DFT results

Crystal; Symmetry; Functional; Formation enthalpy [eV/atom]
Ti2WAl3; No. 65; DFT-r2SCAN; -0.3
Mn3WB8; No. 69; DFT-PBEsol; -0.3
Ni2RhAl; No. 123; r2SCAN+rVV10; -0.4
Ti2HfNbC4; P4mm; r2SCAN+SOC; -1.0